When triclinic Mn3Nb(PO4)4 (space group P1, No. 1) is calculated with DFT-HSE06, the theoretical bandgap energy is 1.7 eV. When tetragonal RaAu2F12 (space group P-4m2, No. 115) is calculated with DFT-HSE06, the theoretical bandgap energy is 4.0 eV. When USnS3 (space group Pnma) is calculated with DFT-HSE06, the theoretical bandgap energy is 2.1 eV. When ZrPd8Al2 (space group Immm) is calculated with DFT-r2SCAN, the theoretical bandgap energy is 0.0 eV. We ran DFT-r2SCAN on tetragonal MgFePd2 (space group P4/mmm, No. 123) and found that its theoretical bandgap energy is 0.0 eV. We ran DFT-HSE06 on monoclinic YbIrF7 (space group P21, No. 4) and found that its theoretical bandgap energy is 2.2 eV. We ran DFT-HSE06 on rhombohedral Rb2MnZr3O8 (space group R3m, No. 160) and found that its theoretical bandgap energy is 4.1 eV. When triclinic C16H13BrN2O5Pd (space group P-1, No. 2) is calculated with r2SCAN+rVV10, the theoretical bandgap energy is 2.6 eV. When orthorhombic Tl5AsSe4Br2 (space group Amm2, No. 38) is calculated with r2SCAN+rVV10, the theoretical bandgap energy is 0.8 eV. We ran DFT-r2SCAN on orthorhombic Pb2Pa2S7 (space group Imm2, No. 44) and found that its theoretical bandgap energy is 0.7 eV. When Pt4Cu3 (space group C2/m) is calculated with DFT-r2SCAN, the theoretical bandgap energy is 0.0 eV. We ran DFT-r2SCAN on monoclinic Li3CePa2Se6 (space group C2/m, No. 12) and found that its theoretical bandgap energy is 0.0 eV.